{"formula": "ordered GaSe0.75S0.25", "sg": "C2/m, no. 12", "xc": "rVV10", "volume [Å³ per atom]": 25}
{"formula": "Cu2CaAsP", "sg": "P3m1, no. 156", "xc": "r2SCAN", "lattice constant a [Å]": 3.903, "lattice constant c [Å]": 6.910, "density [g/cm³]": 4.974, "mean distance to the nearest neighbour [Å]": 2.438, "mean distance from P to its 4 nearest neighbours [Å]": 2.329}
{"formula": "Co2CaSiGe", "sg": "I4mm, no. 107", "xc": "r2SCAN", "lattice constant a [Å]": 3.898, "lattice constant c [Å]": 10.09}
{"formula": "ZnPd2Ti", "sg": "I4/mmm, no. 139", "case": "Cd at the Zn position (Cd_{Zn}), 20% Cd doping", "xc": "mBEEF", "remark": "doubtful: the average over energy may be far from the value at the Fermi level itself, and can even change the other way", "density of states within about 0.4 eV of the Fermi level [states/eV per atom]": 0.675}